Computed values

| formula | symmetry | case | method | calculated E_g [eV] | expt. |
|---|---|---|---|---|---|
| LuYH4S4Cl2 | Pm | - | BEEF-vdW | 2.5 | - |
| molybdenum nitride MoN2 | P6_3/mmc | +1.2% strain applied along the [11-20] axis | MN12-L | 1.2 | - |
| Fe2Ga3 intermetallic | P-3m1 | - | MS-PBEl | 0.0 | - |
| Zn2CdMgTe2S2 | P2 | - | GW (G0W0@r2SCAN) | 2.2 | - |
| CaYCuAl | F-43m | - | HSE | 0.0 | - |
| ordered Sn0.3Ge0.1Si0.6 | R3m | [0001]–[11-20] shear strain: +2.25% | HSEsol | 0.3 | - |
| AlGa2AsSe2S | Cm | - | HSE | 1.8 | - |
| trigonal Se | P3_121 | +1.5% strain applied along the [1-100] axis | HSE06+D3 | 2.1 | unstrained Se (grey (trigonal), P3121): band gap 1.8 eV |